Ta(NMe2)5 adsorbed on bare W(110) (molecular adsorption, coverage 0.88 nm⁻²) was studied in r2SCAN+rVV10 (remark: partly dissociated, with a bond stretched by over 18%; at best metastable, as a reacted form is lower in r2SCAN+rVV10), where its largest change in C-N bond length on adsorption equals -0.026 Å.